Calculated properties

crystal, space group, system, measured, functional, heat of formation [eV/atom]
Na3Zn4InF12, R3, -, -, r²SCAN+rVV10, -2.66
orthorhombic ordered Hf0.5Ti1.5N, #38, -, -, r²SCAN+rVV10, -1.46
tetragonal GdAg8Hg15BeB7Se32, #81, -, -, r²SCAN+rVV10, -0.24
triclinic Sn7Nb12O44 (tin niobium oxide), #2, -, -, r2SCAN, -2.52
K4LaBi3S8, R-3m, -, -, r²SCAN+rVV10, -1.25
Ti28CuC24, R-3, no spin, -, r2SCAN, -0.93
monoclinic LiGa5S8 (lithium gallium sulfide), #5, -, -, r²SCAN+rVV10, -0.92
LaCu3As2, P-3m1, -, -, r2SCAN, -0.60
AgSb2O6, C2/m, -, -, r2SCAN, -1.18
monoclinic RbAsSe2, #14, -, -, r2SCAN, -0.72
orthorhombic Ir-Cu-Zn compound Ir2Cu2Zn3, #72, -, -, r2SCAN, -0.01
triclinic In8CAs7HS31, #1, -, -, r²SCAN+rVV10, -0.27
tetragonal V-Pt compound VPt4, #87, -, -, PBEsol, -0.38
orthorhombic KPtGa4Ge2 (potassium platinum gallium germanide), #25, -, -, r²SCAN+rVV10, -0.31
monoclinic BiMg2ScMo6O24, #7, -, -, r2SCAN, -2.23
orthorhombic Zr-Ga compound ZrGa2, #65, -, -, r2SCAN, -0.62
In4Sb3As, P-43m, -, -, r²SCAN+rVV10, -0.23
orthorhombic SrNb2O4 (strontium niobium oxide), #57, no spin, -, r2SCAN, -2.89
monoclinic ordered Cs0.5Rb0.5ScO2, #7, -, -, r²SCAN+rVV10, -2.95
RbYS2, R-3m, -, -, r2SCAN, -2.16
monoclinic RuIr8(NH3)2(AsS)8(S2), #14, -, -, rev-vdW-DF2, -0.51
K3Zn2TaTe6, I4/mcm, -, -, r²SCAN+rVV10, -0.73
orthorhombic In2GaN3 (indium gallium nitride), #33, -, -, r2SCAN, -0.26
triclinic BaSrAsF, #2, -, -, r2SCAN, -2.39
cubic Y-Au-Al compound Y2AuAl, #225, -, -, r2SCAN, -0.63
BiW2Se3SBr2Cl, C2, -, -, HSEsol, -0.76
monoclinic Y5SiTe4, #12, -, -, r²SCAN+rVV10, -1.52
trigonal zirconium diarsenide, #164, -, -, r2SCAN, -0.34
rhombohedral ordered W1.5Mo1.5Te4, #146, -, -, r2SCAN, -0.19
pyrolusite (manganese dioxide), -, -, "formation enthalpy -520 kJ/mol, or -1.796 eV/atom (β, 298.15 K)", r²SCAN+rVV10, -2.08
orthorhombic KY2CuS4 (potassium yttrium copper sulfide), #63, -, -, r²SCAN+rVV10, -1.95
cubic Mg31HgO32 (magnesium mercury oxide), #221, no spin, -, r2SCAN, -2.89